reaction Ti(N(CH3)2)3Cp(g) + 3 AlH3(N(CH3)3)(g) → Al3Ti(s) + 3 N(CH3)3(g) + 3 CH3NCH2(g) + 3/2 C2H4(g) + 3/2 H2(g) + 2 CH4(g) / ωB97M(2) with measured sublimation enthalpies and rev-vdW-DF2's formation energy of the solid (remark: the same calculation in ωB97M-V missed its lab check) / ΔrH(298 K) 2.11 eV
bare Cu(111), surface Cu atom (bonded to 9 Cu, and to I and Hf of the adsorbate; 0.1 Å above the adsorbate-free surface's top heavy atom; one of 3 alike) beside intact adsorbed HfI4, coverage 1.14 per nm² / RPBE ΔSCF on r²SCAN+rVV10 geometries (remark: its lab check passed, but had no case like this) / Cu 2p3/2 core-level binding energy relative to EF (calibrated against one experimental peak) 932.72 eV / Cu 2p3/2 binding energy shift relative to the substrate peak -0.09 eV
amorphous In-Zn oxide (In:Zn = 5:1), In atom (bonded to 4 O; to 5 O without the defect; 2.68 Å from the defect) at an O vacancy (charge 0; the missing O was bonded to 4 In; nearest metals In at 2.1 Å, In at 2.2 Å, In at 2.6 Å, In at 2.7 Å and Zn at 3.3 Å) / r2SCAN (remark: not checked against measurements; a learned potential made the glass; the structure isn't a minimum in HSE06; with the core hole its sign may differ) / In 1s binding energy shift in the initial-state approximation, relative to the In mean in the pristine film 0.54 eV / initial-state ΔBE(In 1s) vs. the same atom without the defect 0.14 eV
gas-phase protolysis Ru(C2H5)Cp(CO)2 + HI → Ru(C2H5)I(CO)2 + CpH / transition-state theory with Eckart tunneling on PW6B95-D3(BJ)//ωB97X-D3(BJ) (remark: the same calculation in ωB97M-V missed its lab check on rates) / log₁₀[k∞(100 °C)/(cm³ molec⁻¹ s⁻¹)] -29.1 / log₁₀[k∞(200 °C)/(cm³ molec⁻¹ s⁻¹)] -25.8 / log₁₀[k∞(300 °C)/(cm³ molec⁻¹ s⁻¹)] -23.7 / log₁₀[k∞(400 °C)/(cm³ molec⁻¹ s⁻¹)] -22.2
cubic indium phosphide [F-43m, #216], v(P)-v(In), charge -1, spin 1/2, about C3v symmetry, nucleus: P with 4 In at 2.53 to 2.61 Å, 2.53 Å from the atom with the most spin, mean of 6 alike / HSE06 (remark: this charge is never the stable one) / site spin magnetisation (Voronoi-cell integration) 0.018 electrons / PAW-sphere s spin population of the atom 0.001 electrons / p-orbital spin population in the atom's PAW sphere 0.007 electrons / d contribution to the site's PAW-sphere spin magnetisation 0.001 electrons
p(2×1)-O/Mo(110) (0.5 ML, threefold hollow), Hf atom (in C11H13Hf; bonded to 11 C, and to 2 O of the surface) of reacted HfCp2Me2 (split into C11H13Hf (on O) and CH3 (on Mo)), θ = 0.89 nm⁻² / r²SCAN+rVV10 (remark: other products may be lower) / min. Hf-C bond distance 2.29 Å / longest Hf-C bond distance 2.60 Å / minimum Hf–O bond distance to the substrate 2.24 Å / longest Hf–O bond length to the surface 2.35 Å / z coordinate relative to the highest non-hydrogen atom of the slab without adsorbate 2.0 Å
tetragonal P42/nmc Hf0.5Zr0.5O2 with Ga substituting 12.5% of the cation sites and charge-compensating vacancies on 3.12% of the O sites, lattice-matched to the polar phase's (001) plane under +2% biaxial strain, own minimum-energy orientation, cation disorder from a single Hf14Zr14Ga4O62 SQS / r²SCAN+rVV10 (remark: the tetragonal cell is distorted, and is tetragonal only on average) / calculated density 7.633 g/cm3 / effective infrared-active mode frequency 262 cm-1
CCHCHC(a) → CHCHC(a) + C(a) on Ir(111) precovered with 3.9 × 10¹⁴ O atoms/cm², supercell area of 1.03 nm² / optB88-vdW//rev-vdW-DF2 (remark: not checked against measurements) / reaction energy with each species adsorbed separately 0.86 eV